Simulation summary

| Formula | Symmetry | System | Method | Result |
|---|---|---|---|---|
| O1-LiTiS₂ | - | - | DFT-PBE | average DOS within approximately ±0.2 eV of the Fermi level 0.495 states/eV per atom; average band velocity magnitude at E_F 3.815 10⁵ m/s |
| ZrTi2N3 | Immm | (010) surface, 8.7 Å film | DFT-PBEsol | average nearest-neighbor distance ⟨d_NN⟩ 2.078 Å; slab thickness between the outermost nuclei 6.583 Å; shortest nearest-neighbor distance 2.008 Å |